cubic AlSc3H (Pm-3m); r2SCAN+rVV10; volumetric mass density 3.12 g/cm3; atomization energy per atom 4.14 eV atom⁻¹; electronic density of states at the Fermi level N(EF) 0.60 per eV per atom